Calculated properties

Calculations on InAl2P3 (space group P3m1) (+2.4% shear strain between [0001] and [1-100]) with DFT (PBE) yield a mean NN distance of 2.407 Å, a minimum first-shell coordination distance d_min of In of 2.505 Å and a distance from indium to the furthest atom in its first coordination sphere of 2.571 Å.

With r2SCAN meta-GGA, we obtain for defect chalcopyrite cadmium selenogallate (+1.5% biaxial strain in the (110) plane, other dimensions held) a mean NN distance of 2.466 Å, a minimum first-shell coordination distance d_min of Cd of 2.672 Å and a distance from cadmium to the furthest atom in its first coordination sphere of 2.682 Å.

With DFT (PBEsol), we obtain for KNaVF6 (space group F-43m) (+2% biaxial strain in the (001) plane, other dimensions held) a mean NN distance of 2.023 Å, a minimum first-shell coordination distance d_min of Na of 2.259 Å and a distance from sodium to the furthest atom in its first coordination sphere of 2.334 Å.

With DFT (PBE), we obtain for scandium orthoniobate (space group Cmmm) (+2.25% shear strain between [001] and [100]) a mean NN distance of 2.006 Å, a minimum first-shell coordination distance d_min of Sc of 2.074 Å and a distance from scandium to the furthest atom in its first coordination sphere of 2.170 Å.

With DFT (PBE), we obtain for ZnSiN2 (space group P21/c) (-1.5% biaxial strain in the (001) plane, other dimensions held) a mean NN distance of 1.805 Å, a minimum first-shell coordination distance d_min of Zn of 1.963 Å and a distance from zinc to the furthest atom in its first coordination sphere of 2.089 Å.

Calculations on Si7C6Ge (space group Imm2) (+1.6% uniaxial strain along [001], other dimensions held) with DFT (PBE) yield a mean NN distance of 1.944 Å, a minimum first-shell coordination distance d_min of C of 1.890 Å and a distance from carbon to the furthest atom in its first coordination sphere of 1.999 Å.

Calculations on a sheet of InTe (-1% biaxial strain in its plane) with DFT (PBE) yield a mean NN distance of 2.845 Å, a thickness between the outermost atoms of 5.644 Å, a minimum first-shell coordination distance d_min of In of 2.817 Å and a distance from indium to the furthest atom in its first coordination sphere of 2.872 Å.

Calculations on RhPt (space group R-3m) (on the lattice of CoPt) with DFT (PBEsol) yield a mean NN distance of 2.619 Å and an average of the 12 shortest interatomic distances from the Rh site of 2.644 Å.

With r2SCAN meta-GGA, we obtain for hexagonal WC (space group P-6m2) (+3.6% shear strain between [1-100] and [11-20]) a mean NN distance of 2.187 Å, a minimum first-shell coordination distance d_min of W of 2.187 Å and a distance from tungsten to the furthest atom in its first coordination sphere of 2.213 Å.

Calculations on CuAu-ordered GaAlN2 (space group P-4m2) (+2% biaxial strain in the (001) plane, other dimensions held) with DFT (PBE) yield a mean NN distance of 1.948 Å, a minimum first-shell coordination distance d_min of N of 1.933 Å and a distance from nitrogen to the furthest atom in its first coordination sphere of 1.995 Å.

Calculations on ScAlN2O8 (space group C2) (on the lattice of GaAlN2O8) with DFT (PBE) yield a mean NN distance of 1.462 Å and an average of the 4 shortest interatomic distances from the Sc site of 2.082 Å.

With DFT (PBEsol), we obtain for Cd2HgTe3 (space group I-4m2) (-2.4% biaxial strain in the (001) plane, other dimensions held) a mean NN distance of 2.768 Å, a minimum first-shell coordination distance d_min of Hg of 2.776 Å and a distance from mercury to the furthest atom in its first coordination sphere of 2.776 Å.

With DFT (PBEsol), we obtain for LaN (space group Fm-3m) (on the lattice of HoN) a mean NN distance of 2.407 Å and an average of the 6 shortest interatomic distances from the La site of 2.407 Å.

Calculations on tetragonal tungsten silicide (space group I4/mmm) (-3% uniaxial strain along [100], other dimensions held) with DFT (PBEsol) yield a mean NN distance of 2.582 Å, a minimum first-shell coordination distance d_min of Si of 2.582 Å and a distance from silicon to the furthest atom in its first coordination sphere of 2.612 Å.

Calculations on O3-potassium chromium disulfide (on the lattice of KTiS2) with DFT (PBE) yield a mean NN distance of 2.643 Å and an average of the 6 shortest interatomic distances from the Cr site of 2.463 Å.

With DFT (PBE), we obtain for SrCaMoO4 (space group I4mm) (on the lattice of SrCaRuO4) a mean NN distance of 2.083 Å and an average of the 6 shortest interatomic distances from the Mo site of 1.986 Å.

With DFT (PBE), we obtain for TiTaNbRu9 (space group P4mm) (on the lattice of TiTaNbCo9) a mean NN distance of 2.536 Å and an average of the 12 shortest interatomic distances from the Ru site of 2.554 Å.

Calculations on HfTaSi (space group Pnma) (on the lattice of HfMoSi) with DFT (PBEsol) yield a mean NN distance of 2.575 Å and an average of the 6 shortest interatomic distances from the Ta site of 2.618 Å.

With DFT (PBEsol), we obtain for CuInO3 (space group R3m) (-2.4% uniaxial strain along [0001], other dimensions held) a mean NN distance of 1.919 Å, a minimum first-shell coordination distance d_min of In of 2.139 Å and a distance from indium to the furthest atom in its first coordination sphere of 2.207 Å.

Calculations on W3Mo5N8 (space group P3m1) (+3% biaxial strain in the (0001) plane, other dimensions held) with DFT (PBE) yield a mean NN distance of 2.186 Å, a minimum first-shell coordination distance d_min of N of 2.175 Å and a distance from nitrogen to the furthest atom in its first coordination sphere of 2.301 Å.

With r²SCAN+D3(BJ), we obtain for cuprous iodide (space group P3m1) (+2% biaxial strain in the (0001) plane, other dimensions held) a mean NN distance of 2.581 Å, a minimum first-shell coordination distance d_min of I of 2.576 Å and a distance from iodine to the furthest atom in its first coordination sphere of 2.686 Å.

With DFT (PBE), we obtain for Sr2HfTiO6 (space group P4/m) (+1.5% biaxial strain in the (001) plane, other dimensions held) a mean NN distance of 2.155 Å, a minimum first-shell coordination distance d_min of Hf of 2.043 Å and a distance from hafnium to the furthest atom in its first coordination sphere of 2.099 Å.

With DFT (PBEsol), we obtain for Au3Ag2Cu2Al2 (space group P3m1) (on the lattice of Au3Ag2Cu2In2) a mean NN distance of 2.682 Å and an average of the 14 shortest interatomic distances from the Al site of 2.982 Å.

With DFT (PBE), we obtain for cubic perovskite lanthanum aluminum oxide (+3% uniaxial strain along [110], other dimensions held) a mean NN distance of 2.075 Å, a minimum first-shell coordination distance d_min of La of 2.695 Å and a distance from lanthanum to the furthest atom in its first coordination sphere of 2.775 Å.

Calculations on Al2Rh (space group P4/mmm) (+4.5% shear strain between [100] and [001]) with DFT (PBE) yield a mean NN distance of 2.517 Å, a minimum first-shell coordination distance d_min of Al of 2.499 Å and a distance from aluminum to the furthest atom in its first coordination sphere of 3.016 Å.

With DFT (PBE), we obtain for BaSr2Ta3O9 (space group P4/mmm) (on the lattice of BaSr2Ru3O9) a mean NN distance of 2.155 Å and an average of the 6 shortest interatomic distances from the Ta site of 1.999 Å.

Calculations on a sheet of BePTe3 with DFT (PBEsol) yield a mean NN distance of 2.455 Å, a thickness between the outermost atoms of 3.330 Å, a lattice parameter along the a axis of 6.559 Å and a mean first-shell distance ⟨R⟩ for the Te site of 2.465 Å.

Calculations on BiAlO3 (space group P4mm) (on the lattice of BiFeO3) with rev-vdW-DF2 yield a mean NN distance of 1.965 Å and an average of the 5 shortest interatomic distances from the Al site of 1.915 Å.

Calculations on WReO6 (space group P4/mmm) (+3.6% shear strain between [001] and [100]) with DFT (PBE) yield a mean NN distance of 1.900 Å, a minimum first-shell coordination distance d_min of O of 1.887 Å and a distance from oxygen to the furthest atom in its first coordination sphere of 1.929 Å.

Calculations on MgCdZn4O6 (space group P2/m) (+1.6% biaxial strain in the (001) plane, other dimensions held) with r2SCAN meta-GGA yield a mean NN distance of 2.157 Å, a minimum first-shell coordination distance d_min of Mg of 2.179 Å and a distance from magnesium to the furthest atom in its first coordination sphere of 2.191 Å.

Calculations on Hf3ZrO8 (space group Pmm2) (+3% biaxial strain in the (010) plane, other dimensions held) with DFT (PBEsol) yield a mean NN distance of 2.063 Å, a minimum first-shell coordination distance d_min of Zr of 2.057 Å and a distance from zirconium to the furthest atom in its first coordination sphere of 2.091 Å.

Calculations on a two-dimensional crystal of Pt2SSe3 (+4.8% biaxial strain in its plane) with DFT (PBE) yield a mean NN distance of 2.513 Å, a thickness between the outermost atoms of 2.502 Å, a minimum first-shell coordination distance d_min of Pt of 2.459 Å and a distance from platinum to the furthest atom in its first coordination sphere of 2.590 Å.